First-principles data

According to r²SCAN, Rb2CaP2O6 (space group R-3m) has a K_0 of 71 GPa.
According to r²SCAN, Ca3PdPt2 (space group Cmmm) has a K_0 of 73 GPa.
According to r²SCAN, orthorhombic Au2La4O9 (space group Pbcn) has a K_0 of 114 GPa.
According to r²SCAN, orthorhombic O3Sr2Zn (space group Pnma) has a K_0 of 96 GPa.
According to r²SCAN, monoclinic AlCu8Ga2 (space group C2/m) has a K_0 of 146 GPa.
According to r²SCAN, TbAg2Si2 (space group I4/mmm) has a K_0 of 108 GPa.
According to r²SCAN, cubic AgCa2Rh (space group Fm-3m) has a K_0 of 59 GPa.
At the r²SCAN level, Ti5SiSb2 (space group I4/mcm) shows a K_0 of 131 GPa.
At the r²SCAN level, rhombohedral Nb2RuV3 (space group R-3m) shows a K_0 of 220 GPa.
At the r²SCAN level, Zr3PdPt2In2Al (space group Amm2) shows a K_0 of 146 GPa.
According to r²SCAN, hexagonal AsCu (space group P63/mmc) has a K_0 of 114 GPa.
According to r²SCAN, hexagonal nickel(II) telluride has a K_0 of 54 GPa. In experiments on it, the bulk modulus is 103 GPa.
According to r²SCAN, tetragonal Mg4Pt5Zr (space group P4/mmm) has a K_0 of 136 GPa.
At the r²SCAN level, cubic Au6Ba12Sb (space group Im-3) shows a K_0 of 18 GPa.
At the r²SCAN level, monoclinic Ga3Mg2Rh2 (space group C2/m) shows a K_0 of 95 GPa.
According to r²SCAN, hexagonal AlGdNi (space group P-62m) has a K_0 of 94 GPa.
According to r2SCAN+rVV10, monoclinic MnSb4Se7 (space group C2/m) has a K_0 of 33 GPa.
According to r²SCAN, Y4Mg3Ni (space group P4/mmm) has a K_0 of 50 GPa.
According to r²SCAN, rhombohedral S8ScSr3Y3 (space group R-3m) has a K_0 of 66 GPa.
According to r2SCAN+rVV10, monoclinic KC6OF5·2H2O (space group C2/c) has a K_0 of 23 GPa.
At the r²SCAN level, rhombohedral ordered PdIn0.75Ga0.25 (space group R3) shows a K_0 of 126 GPa.
According to r2SCAN+rVV10, rhombohedral As2Sb3 (space group R-3m) has a K_0 of 73 GPa.
According to r²SCAN, hexagonal diamond silicon (space group P63/mmc) has a K_0 of 97 GPa. In the lab, Si (Fd-3m) shows a bulk modulus of 98 GPa (isothermal).
According to r²SCAN, orthorhombic AgErSe2 (space group P212121) has a K_0 of 59 GPa.
According to r²SCAN, Cd3ZnS4 (space group P-43m) has a K_0 of 64 GPa.
According to r2SCAN+rVV10, triclinic C7H10N2O2 (space group P-1) has a K_0 of 14 GPa.
At the r2SCAN+U+rVV10 level, triclinic Cr2F10Xe (space group P-1) shows a K_0 of 23 GPa.
According to r²SCAN, MoRu (space group Cmmm) has a K_0 of 294 GPa.
According to r²SCAN, tetragonal Al4Ge2NiSc2 (space group I4/mmm) has a K_0 of 104 GPa.
According to r²SCAN, trigonal ordered Mg0.5Zn0.5O (space group P3m1) has a K_0 of 137 GPa.
At the r²SCAN level, tetragonal Ge2IrLaNi (space group P4/nmm) shows a K_0 of 141 GPa.
According to r²SCAN, monoclinic Ag4Al3Mg (space group C2/m) has a K_0 of 88 GPa.